crystal; system; functional; remark; reaction energy from isolated reactants to isolated products [eV]
a Si dangling bond (backed by three C) near the interface of SiO2 on the polar faces of 4H-SiC (model 3); 0.6 Å into the 4H-SiC from interface 1, the Si face, (0001), of 4H-SiC against SiO2, total charge 0, reaction: Si• + HF → Si-F + H; HISS; "one path at one site in one model; not checked against measurements"; -0.65